Computed values

Task: estimate the B3LYP-D4/C-PCM result for the second transition state in the aqueous cleavage of the Si-Cl bond of SiCl2(OH)-Cl by water (helped by HF) (3 further explicit waters, etchant at 1 mol/L, associative path; at this point: 2 H transfers).
Answer: Si(central)–Cl(leaving) bond length 2.110 Å and absolute value of the imaginary frequency 447 cm⁻¹

Q: What does ωB97X-D3(BJ) give for the reactant complex of the gas-phase reaction HfCp2Cl2 + SiH(OSiH3)3 → HfHCp2Cl + SiCl(OSiH3)3 (singlet; second reactant: a molecular model of a hydride; surface modeled: silica)?
A: The r_Si–Cl (bond formed during the reaction) is 3.47 Å and the Si-Cl MBO (bond formed on reaction) is 0.04.

Task: estimate the ωB97X-D3(BJ) result for the complex formed between MoOCl₄ and SiH(OSiH₃)₃ in the gas phase before they react to yield MoH(O)Cl₃ and SiCl(OSiH₃)₃ (singlet; second reactant: a molecular model of a hydride; surface modeled: silica).
Answer: r_Si–Cl (bond formed during the reaction) 3.24 Å and Si-Cl MBO (bond formed on reaction) 0.05

Task: estimate the B3LYP-D4/C-PCM result for the second transition state in the aqueous cleavage of the Si-Cl bond of SiCl2(OH)-Cl by HF2⁻ (3 further explicit waters, etchant at 1 mol/L, associative path; at this point: Si-Cl breaks).
Answer: Si(central)–Cl(leaving) bond length 2.645 Å and absolute value of the imaginary frequency 108 cm⁻¹

Task: estimate the ωB97X-D3(BJ) result for the transition state of the gas-phase insertion SiH2Cl2 + SiCl2 → SiH2ClSiCl3 (singlet path).
Answer: distance between the Si and Cl atoms of the bond being broken 2.30 Å, Mayer bond order of the breaking Si–Cl bond 0.66, Si–Si bond-forming distance 2.45 Å, Mayer bond order of the nascent Si–Si bond 0.72, length of the developing silicon–chlorine bond 2.28 Å and Mayer bond order (MBO) of the Si–Cl bond being formed 0.70

Task: estimate the ωB97X-D3(BJ) result for the gas-phase reaction SiHCl₃ + HCl → SiCl₄ + H₂.
Answer: d(Si–Cl) of the new bond in the first product 2.02 Å, Si–Cl Mayer bond order in the first product (new bond) 1.25, Hirshfeld partial charge on the Si atom of the first product 0.34 e, length of the hydrogen–hydrogen bond formed in the second reaction product 0.76 Å and second-product Mayer bond order for the new H-H bond 1.00

Q: What does ωB97X-D3(BJ) give for the [MoCl₅···cyclo-(OSiH₂OSiH₂)]‡ transition state on the gas-phase pathway to Mo(OSiH₂OSiH₂Cl)Cl₄ (doublet path; second reactant: a molecular model of a siloxane ring of two Si; surface modeled: silica)?
A: The length of the developing silicon–chlorine bond is 2.30 Å and the Mayer bond order (MBO) of the Si–Cl bond being formed is 0.66.

Task: estimate the ωB97X-D3(BJ) result for the saddle point for the gas-phase WCl₆ + SiH₂Cl₂ → WHCl₅ + SiHCl₃ ligand-exchange reaction (on the singlet potential energy surface).
Answer: length of the developing silicon–chlorine bond 2.63 Å and Mayer bond order (MBO) of the Si–Cl bond being formed 0.33

Task: estimate the ωB97X-D3(BJ) result for the ligand redistribution SiCl(CH₃)₃(g) + SiH₂Cl₂(g) → SiCl₂(CH₃)₂(g) + SiH₂ClCH₃(g).
Answer: d(Si–Cl) of the new bond in the first product 2.06 Å, Si–Cl Mayer bond order in the first product (new bond) 1.15, Hirshfeld partial charge on the Si atom of the first product 0.38 e, length of the new silicon–carbon bond in the second reaction product 1.86 Å, Si–C Mayer bond order in the second product (new bond) 1.13 and partial atomic charge of silicon in the second product (Hirshfeld method) 0.35 e

Q: What does ωB97X-D3(BJ) give for the ligand redistribution SiCl(CH₃)₃(g) + Al(CH₃)₃(g) → Si(CH₃)₄(g) + Al(CH₃)₂Cl(g)?
A: The length of the reacting Si–Cl bond in the first reactant is 2.08 Å, the Si-Cl Mayer BO (reacting bond, reactant 1) is 1.09, the Hirshfeld charge q_Si in reactant 1 is 0.39 e, the second reactant's reacting Al–C bond length is 1.96 Å, the MBO(Al–C) for the reacting bond in the second reactant is 1.05 and the charge on the aluminum centre in the second reactant by Hirshfeld partitioning is 0.59 e.

Q: What does ωB97X-D3(BJ) give for the gas-phase abstraction reaction of SiH₂Cl₂ with SiCl₃ to give SiH₂Cl and SiCl₄?
A: The length of the reacting Si–Cl bond in the first reactant is 2.04 Å, the Si-Cl Mayer BO (reacting bond, reactant 1) is 1.18 and the Hirshfeld charge q_Si in reactant 1 is 0.35 e.

Q: What does PBE0-D3(BJ) give for gaseous SiCl2(NMe3)?
A: The central-atom-to-ligand Si-Cl distance is 2.145 Å, the central-atom-to-ligand Si-N distance is 2.070 Å, the intrinsic atomic orbital charge on the central Si is 0.46 e and the net Bader charge on the Si center is 1.51 e.